First-principles data

HSE06@PBE run on Cd2Cl6Mg [P-31m], 2D sheet, 3-layer stack finished: theoretical smallest direct gap = 5.296 eV
DFT (PBEsol) run on B2 ScAg [Pm-3m], (110) surface, 14.6 Å film finished: density of states within about 0.2 eV of the Fermi level = 1.044 states/eV per atom
rVV10 run on Hf2S2Se4Zr [Cm] finished: formation energy = -1.4 eV/atom
PBE+D3(BJ) run on CdI2-type hafnium diselenide, P_Se center, with 12.5% phosphorus finished: lattice constant a = 3.690 Å, lattice constant c = 5.951 Å, mean distance from the doped site to its 3 nearest neighbours = 2.551 Å, change in volume per atom = -3.703 %
DFT (PBEsol) run on AlAsPY [Pmm2] finished: theoretical widest gap near the Fermi level = 0.474 eV, theoretical gap between filled and empty levels = 0.474 eV
B3LYP run on TiGeO4 [Pnc2] finished: theoretical band gap = 4.4 eV
DFT-LDA run on IrMn3 [P6_3/mmc], (10-10) surface plane, 8.8 Å thick film (remark: doubtful) finished: density of states within about 0.2 eV of the Fermi level = 0.978 states/eV per atom
PW91 run on Mo2Fe, (001) film, about 13 Å thick ({110} on the underlying cubic axes), with Re for the outermost Mo finished: work function = 5.3 eV
DFT (PBE) run on NbW2 [I4/mmm], (100) surface, 4.8 Å film finished: mean distance to the nearest neighbour = 2.652 Å, distance between the film's outermost nuclei = 3.196 Å, shortest distance between two atoms = 2.618 Å
PBE+D3(BJ) run on ordered W0.5Mo0.5Se1.5Te0.5 [P3m1], V_Se (q = 0) center (site 1 of 3), 24-atom cell, chemical potentials of the pure elements finished: formation energy = 3.5 eV
optB88-vdW run on ordered W0.5Mo0.5TeS, 2D sheet (remark: doubtful: it includes the strain energy of another functional's geometry) finished: energy of mixing from WMoTe4 and WMoS4 as such sheets = -70.50 meV/atom
RPBE run on ordered Mg0.25Cd0.5Zn0.25O [P3m1] finished: theoretical widest gap near the Fermi level = 0.303 eV, theoretical gap between filled and empty levels = 0.303 eV
r²SCAN+D3(BJ) run on CdI2-type magnesium bromide, 2D sheet, 2-layer stack finished: theoretical band gap = 5.5 eV; vs measured: bulk MgBr2 (P-3m1): band gap 8.2 eV
DFT-LDA run on reidite (zirconium silicate) [I4_1/a], V_Zr (q = 0) center, 24-atom cell, chemical potentials of the pure elements (remark: doubtful: it includes the strain energy of another functional's geometry) finished: formation energy = 17.7 eV
SevenNet-0 (machine-learned potential) run on ordered Mo2.5W0.5Re [P-4m2] finished: formation energy = -0.1 eV/atom
PBE0@PBE run on beta-Si3N4 [P63/m], C substituting for N (site 1 of 2), 1 in 16 (remark: doubtful) finished: theoretical widest gap near the Fermi level = 2.424 eV, net spin moment of the cell = 1 μB; vs measured: undoped Si3N4 (amorphous): band gap 5.0 eV (stoichiometric)
PBE+D3 run on Si2CGe [Pmn21] finished: density of states within about 0.2 eV of the Fermi level = 0.173 states/eV per atom
DFT (PBEsol) run on δ′-NbN [P63/mmc], (10-10) surface, 7.7 Å film finished: density of states within about 0.2 eV of the Fermi level = 0.489 states/eV per atom
DFT (PBEsol) run on In5AlN6 [P31m], (10-10) surface, 15.6 Å film finished: ionization energy = 5.4 eV
SCAN run on 2H-silicon carbide, (10-10) surface plane, H-capped slab of thickness 16.0 Å finished: electron affinity = 2.2 eV
DFT (PBE) run on Cr2MoSi6 [C222] finished: formation energy = -0.4 eV/atom
r2SCAN meta-GGA run on B20 rhodium germanide, Sb_Ge center, site fraction 1/16 finished: density of states within about 0.4 eV of the Fermi level = 0.257 states/eV per atom
DFT-LDA run on Mo3Te8V [Pm] finished: density of states within about 0.4 eV of the Fermi level = 0.407 states/eV per atom
DFT (PBE) run on L12 Au3Pd [Pm-3m], (111) surface plane, 4.7 Å thick film (remark: doubtful) finished: density of states within about 0.2 eV of the Fermi level = 0.578 states/eV per atom
PBEsol+D3(BJ) run on AsBrZn2 [R3m], (11-20) surface plane, 6.1 Å thick film finished: surface energy = 0.6 J/m2
DFT (PBE) run on ordered Sc0.6Al0.2In0.2N [Cmcm] (remark: doubtful) finished: hole mass (harmonic mean over directions) = 0.347 m_e
DFT (PBEsol) run on ordered Cs0.5K0.5Ag2Cl2I0.5Br0.5 [Pm], O_i (q = 0) center, 24-atom cell, chemical potentials of the pure elements finished: formation energy = 0.8 eV
r2SCAN meta-GGA run on GaRhTh [P-62m], (10-10) surface plane, 18.4 Å thick film finished: surface energy = 1.5 J/m2
DFT (PBE) run on BiLiMg [F-43m], (110) surface plane, 7.0 Å thick film (remark: doubtful: the cells may differ in a second way, such as a distortion that only some of them made, so their differences needn't come from the stated change) finished: surface energy = 0.4 J/m2
DFT (PBEsol) run on ordered Hf0.5Zr0.5S2 [Pc] finished: mean electron effective mass = 0.84 m_e
DFT-LDA run on Al2CNZr4 [P-3m1], Al_i (q = 0) center, 32-atom cell, chemical potentials of the pure elements (remark: doubtful: it includes the strain energy of another functional's geometry) finished: formation energy = -0.7 eV
MACE-MPA-0 (machine-learned potential) run on B4Co4ScY [P4/mmm], La_Y center, site fraction 1/4 finished: substitution energy = 0.9 eV